- zinc-blende gallium(III) arsenide (F-43m, #216), arsenic-vacancy pair (AsGa–VGa), charge -1: DFT (r2SCAN) (remark: such values missed their lab check; one k-point can split like atoms by about 0.3 eV) defect-induced change in the 3d binding energy of one arsenic atom 1.2 Å from the center of the defect (initial-state model, relative to the perfect crystal) 0.09 eV, defect-induced change in the 3d binding energy of one arsenic atom 2.0 Å from the center of the defect (initial-state model, relative to the perfect crystal) 1.78 eV, As 3d core-electron binding energy shift ΔCEBE referenced to defect-free bulk (initial-state model, mean of 2 atoms at a distance of 3.0 Å from the defect centre) -0.92 eV, As 3d core-electron binding energy shift ΔCEBE referenced to defect-free bulk (initial-state model, mean of 2 atoms at a distance of 3.2 Å from the defect centre) 0.52 eV, defect-induced change in the 3d binding energy of one arsenic atom 3.9 Å from the center of the defect (initial-state model, relative to the perfect crystal) -0.78 eV, defect-induced change in the 3d binding energy of one arsenic atom 4.3 Å from the center of the defect (initial-state model, relative to the perfect crystal) 0.55 eV